Simulation summary

* Ni4Pd13Sn3 (P4mm): r2SCAN rigidity modulus 61 GPa, Young's modulus 165 GPa
* orthorhombic PtV2Te3 (platinum vanadium telluride) (Pmmn): r²SCAN+rVV10 computed energy band gap 0.0 eV
* SrCeBiAuO6 (Pm), (110) surface: r2SCAN surface formation energy 0.6 J/m^2
* tetragonal NbV2O3 (niobium vanadium oxide) (P4/mmm): r2SCAN bulk elastic modulus 226 GPa